Calculated properties

Crystal & Theory & Remark & Activation barrier with respect to the separately adsorbed reactants [eV] \\
\hline
reaction HI* + O* → OH* + I* on Si-terminated tetragonal WSi2(112) & rev-vdW-DF2 & this method missed its lab check; the surface itself rearranges; the top lies below the separated reactants or products & -0.02 \\
reaction Mo((CH3)3CN)* + O* → Mo(CH3C(CH2)(CH3)N)* + OH* on Mo(110) & r2SCAN+rVV10//rev-vdW-DF2 & the same calculation in rev-vdW-DF2 missed its lab check; a bond is so stretched that an adsorbate may be little more than its pieces; a ligand is bound by another atom than usual; the barrier may be far too high, as the path may not begin at the reactant's lowest pose & 1.85 \\